First-principles data

- gaseous Si(OH)(OEt)2, name: diethoxo(hydroxo)silicon: G0W0@ωB97X-D3(BJ)//ωB97X-D3(BJ) (remark: not checked against measurements) binding energy of occupied level 13 (counted from the highest, with levels of like energy grouped) 15.0 eV, binding energy of occupied level 14 (counted from the highest, with levels of like energy grouped) 16.1 eV, binding energy of occupied level 15 (counted from the highest, with levels of like energy grouped) 16.3 eV, binding energy of occupied level 16 (counted from the highest, with levels of like energy grouped) 16.5 eV, binding energy of occupied level 17 (counted from the highest, with levels of like energy grouped) 17.1 eV, binding energy of occupied level 18 (counted from the highest, with levels of like energy grouped) 18.6 eV
- gaseous Si(OMe)3(OCH2CF3), name: trimethoxy(2,2,2-trifluoroethoxy)silane: G0W0@ωB97X-D3(BJ)//ωB97X-D3(BJ) binding energy of occupied level 13 (counted from the highest, with levels of like energy grouped) 15.8 eV, binding energy of occupied level 14 (counted from the highest, with levels of like energy grouped) 16.4 eV, binding energy of occupied level 15 (counted from the highest, with levels of like energy grouped) 16.7 eV, binding energy of occupied level 16 (counted from the highest, with levels of like energy grouped) 16.7 eV, binding energy of occupied level 17 (counted from the highest, with levels of like energy grouped) 17.0 eV, binding energy of occupied level 18 (counted from the highest, with levels of like energy grouped) 17.3 eV
- gaseous RuClBr, name: bromochlororuthenium: G0W0@ωB97X-D3(BJ)//ωB97X-D3(BJ) (remark: not checked against measurements) binding energy of occupied level 13 (counted from the highest, with levels of like energy grouped) 23.8 eV, binding energy of occupied level 14 (counted from the highest, with levels of like energy grouped) 24.6 eV
- gaseous Ta(CF3)F4, name: tetrafluoro(trifluoromethyl)tantalum: G0W0@ωB97X-D3(BJ)//ωB97X-D3(BJ) (remark: not checked against measurements) binding energy of occupied level 13 (counted from the highest, with levels of like energy grouped) 36.5 eV, binding energy of occupied level 14 (counted from the highest, with levels of like energy grouped) 37.5 eV, binding energy of occupied level 15 (counted from the highest, with levels of like energy grouped) 38.7 eV
- gaseous Mo(NMe2), name: (dimethylamido)molybdenum: G0W0@ωB97X-D3(BJ)//ωB97X-D3(BJ) (remark: not checked against measurements) binding energy of occupied level 13 (counted from the highest, with levels of like energy grouped) 19.6 eV, binding energy of occupied level 14 (counted from the highest, with levels of like energy grouped) 22.6 eV, binding energy of occupied level 15 (counted from the highest, with levels of like energy grouped) 26.8 eV
- gaseous PtBr2, name: platinum dibromide: G0W0@ωB97X-D3(BJ)//ωB97X-D3(BJ) (remark: not checked against measurements) binding energy of occupied level 13 (counted from the highest, with levels of like energy grouped) 24.3 eV, binding energy of occupied level 14 (counted from the highest, with levels of like energy grouped) 24.8 eV
- gaseous Cr(C6H6), name: (benzene)chromium: G0W0@ωB97X-D3(BJ)//ωB97X-D3(BJ) (remark: not checked against measurements) binding energy of occupied level 13 (counted from the highest, with levels of like energy grouped) 24.3 eV, binding energy of occupied level 14 (counted from the highest, with levels of like energy grouped) 27.2 eV
- gaseous WF6(thf), name: hexafluoro(tetrahydrofuran)tungsten: G0W0@ωB97X-D3(BJ)//ωB97X-D3(BJ) (remark: not checked against measurements) binding energy of occupied level 13 (counted from the highest, with levels of like energy grouped) 15.7 eV, binding energy of occupied level 14 (counted from the highest, with levels of like energy grouped) 16.1 eV, binding energy of occupied level 15 (counted from the highest, with levels of like energy grouped) 16.1 eV, binding energy of occupied level 16 (counted from the highest, with levels of like energy grouped) 16.8 eV, binding energy of occupied level 17 (counted from the highest, with levels of like energy grouped) 17.3 eV, binding energy of occupied level 18 (counted from the highest, with levels of like energy grouped) 17.5 eV
- gaseous FeCpH, name: (cyclopentadienyl)hydridoiron: G0W0@ωB97X-D3(BJ)//ωB97X-D3(BJ) (remark: not checked against measurements) binding energy of occupied level 13 (counted from the highest, with levels of like energy grouped) 14.2 eV, binding energy of occupied level 14 (counted from the highest, with levels of like energy grouped) 14.2 eV, binding energy of occupied level 15 (counted from the highest, with levels of like energy grouped) 17.9 eV, binding energy of occupied level 16 (counted from the highest, with levels of like energy grouped) 18.3 eV, binding energy of occupied level 17 (counted from the highest, with levels of like energy grouped) 22.9 eV, binding energy of occupied level 18 (counted from the highest, with levels of like energy grouped) 27.4 eV
- gaseous PtF3, name: platinum trifluoride: G0W0@ωB97X-D3(BJ)//ωB97X-D3(BJ) (remark: not checked against measurements) binding energy of occupied level 13 (counted from the highest, with levels of like energy grouped) 17.2 eV, binding energy of occupied level 14 (counted from the highest, with levels of like energy grouped) 17.5 eV, binding energy of occupied level 15 (counted from the highest, with levels of like energy grouped) 18.4 eV, binding energy of occupied level 16 (counted from the highest, with levels of like energy grouped) 36.2 eV, binding energy of occupied level 17 (counted from the highest, with levels of like energy grouped) 37.0 eV
- gaseous Cr(acac), name: (acetylacetonato)chromium: G0W0@ωB97X-D3(BJ)//ωB97X-D3(BJ) (remark: not checked against measurements) binding energy of occupied level 13 (counted from the highest, with levels of like energy grouped) 14.1 eV, binding energy of occupied level 14 (counted from the highest, with levels of like energy grouped) 14.4 eV, binding energy of occupied level 15 (counted from the highest, with levels of like energy grouped) 14.9 eV, binding energy of occupied level 16 (counted from the highest, with levels of like energy grouped) 15.8 eV, binding energy of occupied level 17 (counted from the highest, with levels of like energy grouped) 16.1 eV, binding energy of occupied level 18 (counted from the highest, with levels of like energy grouped) 17.2 eV
- gaseous WCl5(NHMe), name: pentachloro(methylamido)tungsten: G0W0@ωB97X-D3(BJ)//ωB97X-D3(BJ) (remark: not checked against measurements) binding energy of occupied level 13 (counted from the highest, with levels of like energy grouped) 14.6 eV, binding energy of occupied level 14 (counted from the highest, with levels of like energy grouped) 15.0 eV, binding energy of occupied level 15 (counted from the highest, with levels of like energy grouped) 16.0 eV, binding energy of occupied level 16 (counted from the highest, with levels of like energy grouped) 16.1 eV, binding energy of occupied level 17 (counted from the highest, with levels of like energy grouped) 17.8 eV, binding energy of occupied level 18 (counted from the highest, with levels of like energy grouped) 22.7 eV
- gaseous ZrF2Cl, name: chlorodifluorozirconium: G0W0@ωB97X-D3(BJ)//ωB97X-D3(BJ) (remark: not checked against measurements) binding energy of occupied level 13 (counted from the highest, with levels of like energy grouped) 40.0 eV
- gaseous Y(tBu)Cl2, name: (tert-butyl)dichloroyttrium: G0W0@ωB97X-D3(BJ)//ωB97X-D3(BJ) (remark: not checked against measurements) binding energy of occupied level 13 (counted from the highest, with levels of like energy grouped) 23.1 eV, binding energy of occupied level 14 (counted from the highest, with levels of like energy grouped) 23.6 eV, binding energy of occupied level 15 (counted from the highest, with levels of like energy grouped) 25.3 eV, binding energy of occupied level 16 (counted from the highest, with levels of like energy grouped) 33.0 eV
- gaseous IrFCl, name: chlorofluoroiridium: G0W0@ωB97X-D3(BJ)//ωB97X-D3(BJ) (remark: not checked against measurements) binding energy of occupied level 13 (counted from the highest, with levels of like energy grouped) 17.2 eV, binding energy of occupied level 14 (counted from the highest, with levels of like energy grouped) 25.7 eV, binding energy of occupied level 15 (counted from the highest, with levels of like energy grouped) 35.9 eV
- gaseous TiCl3(OAc), name: (acetato)trichlorotitanium: G0W0@ωB97X-D3(BJ)//ωB97X-D3(BJ) (remark: not checked against measurements) binding energy of occupied level 13 (counted from the highest, with levels of like energy grouped) 17.2 eV, binding energy of occupied level 14 (counted from the highest, with levels of like energy grouped) 17.5 eV, binding energy of occupied level 15 (counted from the highest, with levels of like energy grouped) 19.5 eV, binding energy of occupied level 16 (counted from the highest, with levels of like energy grouped) 24.7 eV, binding energy of occupied level 17 (counted from the highest, with levels of like energy grouped) 25.1 eV, binding energy of occupied level 18 (counted from the highest, with levels of like energy grouped) 25.3 eV
- gaseous Mo(cod)(CO)2, name: dicarbonyl(1,5-cyclooctadiene)molybdenum: G0W0@ωB97X-D3(BJ)//ωB97X-D3(BJ) (remark: not checked against measurements) binding energy of occupied level 13 (counted from the highest, with levels of like energy grouped) 14.2 eV, binding energy of occupied level 14 (counted from the highest, with levels of like energy grouped) 14.4 eV, binding energy of occupied level 15 (counted from the highest, with levels of like energy grouped) 14.8 eV, binding energy of occupied level 16 (counted from the highest, with levels of like energy grouped) 15.6 eV, binding energy of occupied level 17 (counted from the highest, with levels of like energy grouped) 16.6 eV, binding energy of occupied level 18 (counted from the highest, with levels of like energy grouped) 17.3 eV
- gaseous Ag(Me-amd), name: (N,N'-dimethylacetamidinato)silver: G0W0@ωB97X-D3(BJ)//ωB97X-D3(BJ) (remark: not checked against measurements) binding energy of occupied level 13 (counted from the highest, with levels of like energy grouped) 15.4 eV, binding energy of occupied level 14 (counted from the highest, with levels of like energy grouped) 15.6 eV, binding energy of occupied level 15 (counted from the highest, with levels of like energy grouped) 16.4 eV, binding energy of occupied level 16 (counted from the highest, with levels of like energy grouped) 20.5 eV, binding energy of occupied level 17 (counted from the highest, with levels of like energy grouped) 22.2 eV, binding energy of occupied level 18 (counted from the highest, with levels of like energy grouped) 23.0 eV